Simulation summary

formula & symmetry & system & theory & mean atomic volume [A^3/atom] \\
\hline
InAl$_{3}$SbAs$_{3}$ & P3m1 & (10$\bar{1}$0) biaxial strain, ε = -3% & r2SCAN+SOC & 25 \\